Relaxed structures from a DFT study of Zr(CH3O)(MeCp) adsorbed on Si-terminated ZrSi2(021) (axes c < a < b)

They can include metastable forms and reference structures, such as a clean host or a free molecule. Learned potentials proposed many of the starting structures, and made any amorphous part.

A slab (C7H10OSi36Zr19), relaxed in rev-vdW-DF2 with the first 30 atoms held:
73
Lattice="9.9472 0 0 -3.7619 9.2084 0 0 0 27.5" pbc="T T F"
Si 2.498 0.55 6
Si 4.559 3.619 6
Si 6.621 6.689 6
Si 7.399 1.712 6.352
Si -0.487 4.781 6.352
Si 1.575 7.851 6.352
Zr 9.669 0.187 7.045
Zr 1.783 3.256 7.045
Zr 3.845 6.326 7.045
Zr 4.782 1.242 7.301
Zr 6.844 4.311 7.301
Zr -1.041 7.381 7.301
Si -0.833 2.787 7.993
Si 1.229 5.856 7.993
Si 3.291 8.926 7.993
Si 2.007 0.879 8.345
Si 4.068 3.949 8.345
Si 6.13 7.018 8.345
Si 5.917 2.707 9.291
Si -1.969 5.777 9.291
Si 0.093 8.846 9.291
Si 8.756 0.8 9.642
Si 0.871 3.869 9.642
Si 2.932 6.939 9.642
Zr 3.141 2.345 10.335
Zr 5.202 5.414 10.335
Zr -2.683 8.484 10.335
Zr 6.14 0.33 10.591
Zr 8.202 3.4 10.591
Zr 0.316 6.469 10.591
Si 0.506 1.888 11.279
Si 2.576 4.963 11.319
Si 4.636 8.026 11.272
Si 5.418 3.048 11.639
Si -0.407 9.163 11.636
Si -2.46 6.12 11.659
Si 7.242 1.823 12.576
Si -0.621 4.894 12.6
Si 1.44 7.917 12.569
Si 2.231 2.913 12.992
Si 4.302 5.996 13.018
Si -3.546 9.088 13.006
Zr 4.566 1.364 13.548
Zr 6.63 4.459 13.621
Zr -1.228 7.533 13.649
Zr 3.733 8.641 13.826
Zr -0.399 2.48 13.861
Zr 1.675 5.544 14.043
Si 4.031 3.87 14.427
Si 6.032 7.161 14.503
Si 1.836 0.996 14.555
Si 7.008 1.947 14.908
Si -0.912 5.01 14.924
Si 1.212 8.205 14.881
Zr 4.189 5.858 16.092
O 2.11 5.702 16.256
H 6.91 4.333 16.906
H 0.449 6.702 16.994
H 5.053 2.249 17.053
C 1.212 5.976 17.325
C 6.098 4.846 17.419
H 6.822 6.964 17.494
H 0.706 5.044 17.63
C 6.057 6.229 17.737
H 3.506 2.586 17.863
C 4.59 2.764 17.908
C 4.911 4.226 17.909
H 1.746 6.408 18.185
C 4.835 6.482 18.419
C 4.14 5.247 18.527
H 4.973 2.291 18.829
H 4.499 7.449 18.791
H 3.182 5.086 19.015

A slab (C7H10OSi36Zr19), relaxed in rev-vdW-DF2 with the first 30 atoms held:
73
Lattice="9.9472 0 0 -3.7619 9.2084 0 0 0 27.5" pbc="T T F"
Si 2.498 0.55 6
Si 4.559 3.619 6
Si 6.621 6.689 6
Si 7.399 1.712 6.352
Si -0.487 4.781 6.352
Si 1.575 7.851 6.352
Zr 9.669 0.187 7.045
Zr 1.783 3.256 7.045
Zr 3.845 6.326 7.045
Zr 4.782 1.242 7.301
Zr 6.844 4.311 7.301
Zr -1.041 7.381 7.301
Si -0.833 2.787 7.993
Si 1.229 5.856 7.993
Si 3.291 8.926 7.993
Si 2.007 0.879 8.345
Si 4.068 3.949 8.345
Si 6.13 7.018 8.345
Si 5.917 2.707 9.291
Si -1.969 5.777 9.291
Si 0.093 8.846 9.291
Si 8.756 0.8 9.642
Si 0.871 3.869 9.642
Si 2.932 6.939 9.642
Zr 3.141 2.345 10.335
Zr 5.202 5.414 10.335
Zr -2.683 8.484 10.335
Zr 6.14 0.33 10.591
Zr 8.202 3.4 10.591
Zr 0.316 6.469 10.591
Si 0.509 1.889 11.281
Si 2.576 4.962 11.319
Si 4.635 8.024 11.271
Si 5.415 3.046 11.64
Si -0.406 9.165 11.64
Si -2.46 6.122 11.656
Si 7.235 1.828 12.586
Si -0.623 4.893 12.595
Si 1.441 7.918 12.573
Si 2.237 2.92 13.002
Si 4.298 5.997 13.011
Si -3.546 9.094 12.997
Zr 4.565 1.366 13.562
Zr 6.626 4.464 13.61
Zr -1.23 7.533 13.652
Zr 3.735 8.646 13.826
Zr -0.401 2.48 13.859
Zr 1.664 5.541 14.034
Si 4.044 3.876 14.452
Si 6.034 7.166 14.483
Si 1.833 0.996 14.553
Si 7 1.959 14.924
Si -0.925 5.003 14.915
Si 1.217 8.196 14.893
Zr 4.148 5.928 16.064
O 2.075 5.629 16.245
H 7.216 5.724 17.017
H 0.687 6.825 17.222
H 0.399 5.059 17.311
C 1.179 5.839 17.325
H -3.17 8.433 17.294
H 5.708 3.516 17.384
C 6.234 5.694 17.487
C 5.441 4.529 17.68
C 5.54 6.818 18.014
H 5.237 8.96 18.005
C 6.05 8.224 18.092
C 4.246 4.927 18.335
H 1.71 5.803 18.286
C 4.301 6.335 18.528
H 3.422 4.269 18.602
H 3.54 6.955 19
H -3.395 8.393 19.06

A slab (C7H10OSi36Zr19), relaxed in rev-vdW-DF2 with the first 30 atoms held:
73
Lattice="9.9472 0 0 -3.7619 9.2084 0 0 0 27.5" pbc="T T F"
Si 2.498 0.55 6
Si 4.559 3.619 6
Si 6.621 6.689 6
Si 7.399 1.712 6.352
Si -0.487 4.781 6.352
Si 1.575 7.851 6.352
Zr 9.669 0.187 7.045
Zr 1.783 3.256 7.045
Zr 3.845 6.326 7.045
Zr 4.782 1.242 7.301
Zr 6.844 4.311 7.301
Zr -1.041 7.381 7.301
Si -0.833 2.787 7.993
Si 1.229 5.856 7.993
Si 3.291 8.926 7.993
Si 2.007 0.879 8.345
Si 4.068 3.949 8.345
Si 6.13 7.018 8.345
Si 5.917 2.707 9.291
Si -1.969 5.777 9.291
Si 0.093 8.846 9.291
Si 8.756 0.8 9.642
Si 0.871 3.869 9.642
Si 2.932 6.939 9.642
Zr 3.141 2.345 10.335
Zr 5.202 5.414 10.335
Zr -2.683 8.484 10.335
Zr 6.14 0.33 10.591
Zr 8.202 3.4 10.591
Zr 0.316 6.469 10.591
Si 0.512 1.885 11.271
Si 2.57 4.958 11.281
Si 4.638 8.032 11.32
Si 5.418 3.026 11.64
Si -2.47 6.115 11.639
Si -0.397 9.191 11.656
Si 7.265 1.779 12.57
Si -0.648 4.895 12.582
Si 1.44 7.962 12.595
Si 2.277 2.952 13
Si 4.297 5.988 13.002
Si -3.586 9.067 13.013
Zr 4.594 1.393 13.649
Zr 6.627 4.435 13.561
Zr -1.258 7.532 13.609
Zr -0.389 2.503 13.826
Zr 1.66 5.549 13.861
Zr 3.729 8.614 14.039
Si 6.103 6.949 14.443
Si 1.909 1.026 14.493
Si 3.895 4.065 14.555
Si 7.039 2.057 14.889
Si -0.884 5.019 14.916
Si 1.134 8.072 14.916
Zr 6.229 8.977 16.083
O 4.146 8.697 16.255
H -0.672 9.152 17.044
H -1.762 6.685 17.098
H 6.554 0.753 17.198
H 2.409 8.214 17.269
C 3.23 8.95 17.309
C -2.204 7.589 17.515
C -1.626 8.887 17.494
H 5.681 5.728 17.701
C 1.245 0.563 18.152
C 6.499 7.654 18.208
H 1.39 1.634 18.284
H 3.729 8.883 18.284
C 5.609 6.485 18.496
H 4.554 6.777 18.587
C -3.633 9.011 18.597
H 9.236 0.198 19.165
H 5.902 6.005 19.444

A slab (C7H10OSi36Zr19), relaxed in rev-vdW-DF2 with the first 30 atoms held:
73
Lattice="9.9472 0 0 -3.7619 9.2084 0 0 0 27.5" pbc="T T F"
Si 2.498 0.55 6
Si 4.559 3.619 6
Si 6.621 6.689 6
Si 7.399 1.712 6.352
Si -0.487 4.781 6.352
Si 1.575 7.851 6.352
Zr 9.669 0.187 7.045
Zr 1.783 3.256 7.045
Zr 3.845 6.326 7.045
Zr 4.782 1.242 7.301
Zr 6.844 4.311 7.301
Zr -1.041 7.381 7.301
Si -0.833 2.787 7.993
Si 1.229 5.856 7.993
Si 3.291 8.926 7.993
Si 2.007 0.879 8.345
Si 4.068 3.949 8.345
Si 6.13 7.018 8.345
Si 5.917 2.707 9.291
Si -1.969 5.777 9.291
Si 0.093 8.846 9.291
Si 8.756 0.8 9.642
Si 0.871 3.869 9.642
Si 2.932 6.939 9.642
Zr 3.141 2.345 10.335
Zr 5.202 5.414 10.335
Zr -2.683 8.484 10.335
Zr 6.14 0.33 10.591
Zr 8.202 3.4 10.591
Zr 0.316 6.469 10.591
Si 0.509 1.881 11.272
Si 2.565 4.947 11.319
Si 4.629 8.026 11.279
Si 5.413 3.04 11.639
Si -2.451 6.12 11.636
Si -0.411 9.171 11.659
Si 7.237 1.816 12.576
Si -0.599 4.881 12.568
Si 1.42 7.933 12.6
Si 2.261 2.959 13.018
Si 4.332 6.042 12.992
Si -3.569 9.054 13.006
Zr 6.649 4.466 13.548
Zr 4.565 1.385 13.621
Zr -1.253 7.497 13.649
Zr -0.402 2.485 13.826
Zr 3.738 8.64 13.861
Zr 1.686 5.561 14.043
Si 4.126 4.013 14.426
Si 1.837 0.917 14.503
Si 5.958 7.133 14.555
Si 7.034 1.986 14.909
Si -0.952 4.984 14.88
Si 1.202 8.159 14.924
Zr 2.346 3.115 16.091
O 1.705 5.1 16.256
H 4.808 1.198 16.899
H 0.151 6.259 16.994
H 6.003 3.718 17.054
C 1.111 5.827 17.325
C 4.019 1.744 17.415
H 2.348 0.254 17.483
H 1.782 6.649 17.629
C 2.728 1.242 17.73
C 4.128 3.076 17.91
C 5.349 3.942 17.91
H 5.091 5.011 17.868
H 0.914 5.17 18.185
C 2.019 2.267 18.415
C 2.887 3.387 18.529
H 0.998 2.199 18.787
H 5.935 3.771 18.829
H 2.662 4.33 19.023

A slab (C7H10OSi36Zr19), relaxed in rev-vdW-DF2 with the first 30 atoms held:
73
Lattice="9.9472 0 0 -3.7619 9.2084 0 0 0 27.5" pbc="T T F"
Si 2.498 0.55 6
Si 4.559 3.619 6
Si 6.621 6.689 6
Si 7.399 1.712 6.352
Si -0.487 4.781 6.352
Si 1.575 7.851 6.352
Zr 9.669 0.187 7.045
Zr 1.783 3.256 7.045
Zr 3.845 6.326 7.045
Zr 4.782 1.242 7.301
Zr 6.844 4.311 7.301
Zr -1.041 7.381 7.301
Si -0.833 2.787 7.993
Si 1.229 5.856 7.993
Si 3.291 8.926 7.993
Si 2.007 0.879 8.345
Si 4.068 3.949 8.345
Si 6.13 7.018 8.345
Si 5.917 2.707 9.291
Si -1.969 5.777 9.291
Si 0.093 8.846 9.291
Si 8.756 0.8 9.642
Si 0.871 3.869 9.642
Si 2.932 6.939 9.642
Zr 3.141 2.345 10.335
Zr 5.202 5.414 10.335
Zr -2.683 8.484 10.335
Zr 6.14 0.33 10.591
Zr 8.202 3.4 10.591
Zr 0.316 6.469 10.591
Si 0.514 1.893 11.317
Si 2.575 4.956 11.272
Si 4.63 8.027 11.279
Si -2.468 6.094 11.637
Si -0.406 9.185 11.64
Si 5.426 3.051 11.658
Si 7.268 1.822 12.591
Si -0.621 4.849 12.569
Si 1.415 7.964 12.585
Si 2.239 2.928 13.013
Si 4.339 6.021 13.003
Si -3.592 9.052 12.995
Zr 4.571 1.392 13.619
Zr 6.657 4.463 13.649
Zr -1.259 7.501 13.553
Zr 1.672 5.573 13.828
Zr 3.722 8.619 13.861
Zr -0.384 2.478 14.034
Si 1.972 0.796 14.428
Si 3.972 4.093 14.494
Si 5.957 7.134 14.556
Si 6.983 1.941 14.911
Si -0.848 5.132 14.883
Si 1.174 8.09 14.922
Zr 2.13 2.791 16.08
O 0.05 2.613 16.253
H 4.99 1.563 16.837
H -1.495 3.73 17.069
C -0.864 2.855 17.312
C 4.13 1.954 17.377
H 8.428 1.977 17.442
H 2.852 0.138 17.648
H 4.617 4.131 17.578
C 3.005 1.203 17.804
C 3.933 3.305 17.766
H -0.331 3.058 18.251
C 2.126 2.093 18.48
C 2.688 3.403 18.455
H 2.394 5.541 18.477
H 1.181 1.812 18.938
C 2.127 4.651 19.067
H 1.032 4.616 19.154
H 2.53 4.798 20.083
